Within DFT-r2SCAN, hexagonal SrLa₂In₆ [P6/mmm] is found to have an ε″ (interband, 3 eV) of 14 and an ε″ (interband, 5 eV) of 5.9.
Within DFT-r2SCAN, orthorhombic Mg₂TiIr₂ [Cmmm] is found to have an ε″ (interband, 0.5 eV) of 32, an ε″ (interband, 0.75 eV) of 23, an ε″ (interband, 1 eV) of 16, an ε″ (interband, 1.25 eV) of 17, an ε″ (interband, 1.5 eV) of 23 and an ε″ (interband, 2 eV) of 28.
hexagonal Zr₆RuGe₂ [P6̄2m] was studied in DFT-r2SCAN, where its ε″ (interband, 0.5 eV) equals 94, its ε″ (interband, 0.75 eV) equals 59, its ε″ (interband, 1 eV) equals 41, its ε″ (interband, 1.25 eV) equals 28, its ε″ (interband, 1.5 eV) equals 26 and its ε″ (interband, 2 eV) equals 17.
rhombohedral Ti₂NbN [R3̄m] was studied in DFT-r2SCAN, where its ε″ (interband, 0.5 eV) equals 51, its ε″ (interband, 0.75 eV) equals 59, its ε″ (interband, 1 eV) equals 43, its ε″ (interband, 1.25 eV) equals 29, its ε″ (interband, 1.5 eV) equals 21 and its ε″ (interband, 2 eV) equals 20.
Within DFT-r2SCAN, orthorhombic HfAsS [Immm] is found to have an ε″ (interband, 3 eV) of 11 and an ε″ (interband, 5 eV) of 11.
Within DFT-r2SCAN, rhombohedral SrNi₂P [R3̄m] is found to have an ε″ (interband, 3 eV) of 7.6 and an ε″ (interband, 5 eV) of 3.9.
Within DFT-r2SCAN, rhombohedral Sc₂Hf₃Zn₂ [R3m] is found to have an ε″ (interband, 0.5 eV) of 60, an ε″ (interband, 0.75 eV) of 48, an ε″ (interband, 1 eV) of 36, an ε″ (interband, 1.25 eV) of 28, an ε″ (interband, 1.5 eV) of 24 and an ε″ (interband, 2 eV) of 25.
Within DFT-r2SCAN, orthorhombic La₃Y₂In₃ [Immm] is found to have an ε″ (interband, 3 eV) of 10 and an ε″ (interband, 5 eV) of 5.2.
trigonal AuNb₂S₄ [P3m1] was studied in r2SCAN+rVV10, where its ε″ (interband, 3 eV) equals 14 and its ε″ (interband, 5 eV) equals 13.
Within r2SCAN+rVV10, monoclinic Rb₃PtP₂ [C2/c] is found to have an ε″ (interband, 3 eV) of 4.0 and an ε″ (interband, 5 eV) of 4.3.
Within DFT-r2SCAN, Mg3Pd3Al [R-3m] is found to have an ε″ (interband, 0.5 eV) of 72, an ε″ (interband, 0.75 eV) of 63, an ε″ (interband, 1 eV) of 48, an ε″ (interband, 1.25 eV) of 25, an ε″ (interband, 1.5 eV) of 15 and an ε″ (interband, 2 eV) of 6.2.
Within DFT-r2SCAN, monoclinic CuAu₃Al [C2/m] is found to have an ε″ (interband, 0.5 eV) of 84, an ε″ (interband, 0.75 eV) of 53, an ε″ (interband, 1 eV) of 29, an ε″ (interband, 1.25 eV) of 20, an ε″ (interband, 1.5 eV) of 13 and an ε″ (interband, 2 eV) of 8.7.
Within DFT-r2SCAN, Ca2PdZn5 [Cmcm] is found to have an ε″ (interband, 3 eV) of 6.2 and an ε″ (interband, 5 eV) of 3.8.
La3Hg2 [I4/mmm] was studied in DFT-r2SCAN, where its ε″ (interband, 0.5 eV) equals 60, its ε″ (interband, 0.75 eV) equals 53, its ε″ (interband, 1 eV) equals 39, its ε″ (interband, 1.25 eV) equals 29, its ε″ (interband, 1.5 eV) equals 26 and its ε″ (interband, 2 eV) equals 23.
hexagonal LaRhSb [P6₃/mmc] was studied in r2SCAN+rVV10, where its ε″ (interband, 3 eV) equals 9.5 and its ε″ (interband, 5 eV) equals 8.0.
Ba4SrPa3O12 [Im-3m] was studied in DFT-r2SCAN, where its ε″ (interband, 0.5 eV) equals 0.00, its ε″ (interband, 0.75 eV) equals 0.08, its ε″ (interband, 1 eV) equals 0.29, its ε″ (interband, 1.25 eV) equals 0.05, its ε″ (interband, 1.5 eV) equals 0.07 and its ε″ (interband, 2 eV) equals 0.22.
Within DFT-r2SCAN, tetragonal CaPd₅Sn [P4/mmm] is found to have an ε″ (interband, 3 eV) of 12 and an ε″ (interband, 5 eV) of 6.5.
tetragonal MnNi₂Cu [P4/mmm] was studied in DFT-r2SCAN, where its ε″ (interband, 0.5 eV) equals 25, its ε″ (interband, 0.75 eV) equals 19, its ε″ (interband, 1 eV) equals 21, its ε″ (interband, 1.25 eV) equals 25, its ε″ (interband, 1.5 eV) equals 26 and its ε″ (interband, 2 eV) equals 29.
NiRh3Ga4 [Fmmm] was studied in DFT-r2SCAN, where its ε″ (interband, 0.5 eV) equals 31, its ε″ (interband, 0.75 eV) equals 24, its ε″ (interband, 1 eV) equals 16, its ε″ (interband, 1.25 eV) equals 14, its ε″ (interband, 1.5 eV) equals 13 and its ε″ (interband, 2 eV) equals 12.
Within DFT-r2SCAN, tetragonal Sc₅PtCu₄ [P4/mmm] is found to have an ε″ (interband, 0.5 eV) of 65, an ε″ (interband, 0.75 eV) of 26, an ε″ (interband, 1 eV) of 15, an ε″ (interband, 1.25 eV) of 8.6, an ε″ (interband, 1.5 eV) of 6.9 and an ε″ (interband, 2 eV) of 6.5.
Within DFT-r2SCAN, tetragonal Hf₄MnIr₃ [I4/mmm] is found to have an ε″ (interband, 0.5 eV) of 72, an ε″ (interband, 0.75 eV) of 49, an ε″ (interband, 1 eV) of 29, an ε″ (interband, 1.25 eV) of 21, an ε″ (interband, 1.5 eV) of 16 and an ε″ (interband, 2 eV) of 22.
tetragonal Mg₅RhAu₄ [P4/mmm] was studied in DFT-r2SCAN, where its ε″ (interband, 0.5 eV) equals 97, its ε″ (interband, 0.75 eV) equals 67, its ε″ (interband, 1 eV) equals 53, its ε″ (interband, 1.25 eV) equals 32, its ε″ (interband, 1.5 eV) equals 27 and its ε″ (interband, 2 eV) equals 14.
Within DFT-r2SCAN, orthorhombic TiNb₂Si₆ [C222] is found to have an ε″ (interband, 3 eV) of 19 and an ε″ (interband, 5 eV) of 20.
tetragonal ScPt₉Al₂ [P4/mmm] was studied in DFT-r2SCAN, where its ε″ (interband, 0.5 eV) equals 25, its ε″ (interband, 0.75 eV) equals 47, its ε″ (interband, 1 eV) equals 34, its ε″ (interband, 1.25 eV) equals 27, its ε″ (interband, 1.5 eV) equals 23 and its ε″ (interband, 2 eV) equals 32.